Task: estimate the ωB97M-V//PBE0-D3(BJ) result for the gas-phase reaction [ZnH(NEt2)]2 → 2 ZnH(NEt2) (remark: not checked against measurements; unsure, as CCSD(T) disagrees).
Answer: enthalpy of dissociation at 298 K 127.3 kJ mol⁻¹, Gibbs free energy of reaction at 298 K and 1 bar 72 kJ mol⁻¹, Gibbs free energy of reaction at 500 K and 1 bar 34 kJ mol⁻¹ and Gibbs free energy of reaction at 700 K and 1 bar -3 kJ mol⁻¹

Task: estimate the ωB97M-V//PBE0-D3(BJ) result for the gas-phase reaction [Ga(NHMe)3]2 → 2 Ga(NHMe)3 (remark: not checked against measurements).
Answer: enthalpy of dissociation at 298 K 165.8 kJ mol⁻¹, Gibbs free energy of reaction at 298 K and 1 bar 99 kJ mol⁻¹, Gibbs free energy of reaction at 500 K and 1 bar 55 kJ mol⁻¹ and Gibbs free energy of reaction at 700 K and 1 bar 13 kJ mol⁻¹

Task: estimate the ωB97M-V//PBE0-D3(BJ) result for the gas-phase reaction [Ga(OMe)]2 → 2 Ga(OMe) (remark: not checked against measurements).
Answer: enthalpy of dissociation at 298 K 122.4 kJ mol⁻¹, Gibbs free energy of reaction at 298 K and 1 bar 71 kJ mol⁻¹, Gibbs free energy of reaction at 500 K and 1 bar 36 kJ mol⁻¹ and Gibbs free energy of reaction at 700 K and 1 bar 3 kJ mol⁻¹

Q: What does ωB97M-V//PBE0-D3(BJ) give for the gas-phase reaction [Hf(nPr)4]2 → 2 Hf(nPr)4 (remark: not checked against measurements)?
A: The enthalpy of dissociation at 298 K is 62.5 kJ mol⁻¹, the Gibbs free energy of reaction at 298 K and 1 bar is -11 kJ mol⁻¹, the Gibbs free energy of reaction at 500 K and 1 bar is -59 kJ mol⁻¹ and the Gibbs free energy of reaction at 700 K and 1 bar is -107 kJ mol⁻¹.

Task: estimate the PBE0-D3(BJ) result for the gas-phase reaction [AlEtCl2]2 → 2 AlEtCl2.
Answer: enthalpy of dissociation at 298 K 137.7 kJ mol⁻¹ and ΔrS(298 K, 1 bar) 202 J/(mol K)

Q: What does PBE0-D3(BJ) give for the gas-phase reaction [AlMe2Cl]2 → 2 AlMe2Cl?
A: The enthalpy of dissociation at 298 K is 132.5 kJ mol⁻¹ and the ΔrS(298 K, 1 bar) is 191 J/(mol K).

Q: What does ωB97M(2)//PBE0-D3(BJ) give for the gas-phase reaction [Mg(tBu)2]2 → 2 Mg(tBu)2 (remark: not checked against measurements)?
A: The enthalpy of dissociation at 298 K is 107.3 kJ mol⁻¹.

Task: estimate the ωB97M-V//PBE0-D3(BJ) result for the gas-phase reaction [Ca(OH)2]2 → 2 Ca(OH)2 (remark: not checked against measurements).
Answer: enthalpy of dissociation at 298 K 254.3 kJ mol⁻¹, Gibbs free energy of reaction at 298 K and 1 bar 208 kJ mol⁻¹, Gibbs free energy of reaction at 500 K and 1 bar 178 kJ mol⁻¹ and Gibbs free energy of reaction at 700 K and 1 bar 148 kJ mol⁻¹

Task: estimate the r²SCAN-D4//PBE0-D3(BJ) result for the gas-phase reaction Hf2Cl8 → 2 HfCl4 (remark: not checked against measurements).
Answer: ΔH_diss(298 K) 29.0 kJ mol⁻¹

Task: estimate the PBE0-D3(BJ) result for the gas-phase reaction Mo2Cl10 → 2 MoCl5 (remark: not checked against measurements; a ground state's spin is unsure).
Answer: ΔH_diss(298 K) 57.4 kJ mol⁻¹ and entropy change of the reaction at 298 K and 1 bar 194 J/(mol K)

Q: What does r²SCAN-D4//PBE0-D3(BJ) give for the gas-phase reaction [SiCl2]2 → 2 SiCl2 (remark: not checked against measurements)?
A: The enthalpy of dissociation at 298 K is 103.2 kJ mol⁻¹.

Task: estimate the CCSD(T)//PBE0-D3(BJ) result for the gas-phase reaction [AlMe2(OiPr)]2 → 2 AlMe2(OiPr) (remark: not checked against measurements).
Answer: enthalpy of dissociation at 298 K 255.3 kJ mol⁻¹

Q: What does r²SCAN-D4//PBE0-D3(BJ) give for the gas-phase reaction [AlMe2Br]2 → 2 AlMe2Br?
A: The enthalpy of dissociation at 298 K is 122.0 kJ mol⁻¹.

Task: estimate the PBE0-D3(BJ) result for the gas-phase reaction [W(NH2)5]2 → 2 W(NH2)5 (remark: not checked against measurements; a ground state's spin is unsure).
Answer: enthalpy of dissociation at 298 K 64.6 kJ mol⁻¹ and ΔrS(298 K, 1 bar) 211 J/(mol K)

Task: estimate the ωB97M(2)//PBE0-D3(BJ) result for the gas-phase reaction [InH2Et]2 → 2 InH2Et (remark: not checked against measurements).
Answer: enthalpy of dissociation at 298 K 105.0 kJ mol⁻¹

Q: What does PBE0-D3(BJ) give for the gas-phase reaction [VEt4]2 → 2 VEt4 (remark: not checked against measurements; a ground state's spin is unsure; a species has a lower, rearranged form; the dimer is a loose pair)?
A: The enthalpy of dissociation at 298 K is 16.6 kJ mol⁻¹ and the ΔrS(298 K, 1 bar) is 175 J/(mol K).

Q: What does ωB97M-V//PBE0-D3(BJ) give for the gas-phase reaction [B(OiPr)3]2 → 2 B(OiPr)3 (remark: not checked against measurements; the dimer is a loose pair)?
A: The enthalpy of dissociation at 298 K is 33.2 kJ mol⁻¹, the Gibbs free energy of reaction at 298 K and 1 bar is -24 kJ mol⁻¹, the Gibbs free energy of reaction at 500 K and 1 bar is -67 kJ mol⁻¹ and the Gibbs free energy of reaction at 700 K and 1 bar is -110 kJ mol⁻¹.

Q: What does PBE0-D3(BJ) give for the gas-phase reaction [InI]2 → 2 InI?
A: The enthalpy of dissociation at 298 K is 85.4 kJ mol⁻¹ and the ΔrS(298 K, 1 bar) is 131 J/(mol K).

Task: estimate the ωB97M(2)//PBE0-D3(BJ) result for the gas-phase reaction Mo2O4F4 → 2 MoO2F2 (remark: not checked against measurements).
Answer: ΔH_diss(298 K) 24.6 kJ mol⁻¹

Q: What does ωB97M(2)//PBE0-D3(BJ) give for the gas-phase reaction [La(SMe)3]2 → 2 La(SMe)3 (remark: not checked against measurements)?
A: The enthalpy of dissociation at 298 K is 292.1 kJ mol⁻¹.

Q: What does PBE0-D3(BJ) give for the gas-phase reaction Rh2Cl2(PF3)4 → 2 RhCl(PF3)2 (remark: not checked against measurements)?
A: The ΔH_diss(298 K) is 223.7 kJ mol⁻¹ and the entropy change of the reaction at 298 K and 1 bar is 194 J/(mol K).

Q: What does PBE0-D3(BJ) give for the gas-phase reaction [MoEt4]2 → 2 MoEt4 (remark: not checked against measurements; a ground state's spin is unsure; the dimer is a loose pair)?
A: The enthalpy of dissociation at 298 K is 25.2 kJ mol⁻¹ and the ΔrS(298 K, 1 bar) is 187 J/(mol K).

Task: estimate the ωB97M(2)//PBE0-D3(BJ) result for the gas-phase reaction [Re(CO)5]2 → 2 Re(CO)5 (remark: not checked against measurements; the dimer is a loose pair).
Answer: enthalpy of dissociation at 298 K 277.3 kJ mol⁻¹

Q: What does PBE0-D3(BJ) give for the gas-phase reaction [LaH3]2 → 2 LaH3 (remark: not checked against measurements)?
A: The enthalpy of dissociation at 298 K is 305.6 kJ mol⁻¹ and the ΔrS(298 K, 1 bar) is 185 J/(mol K).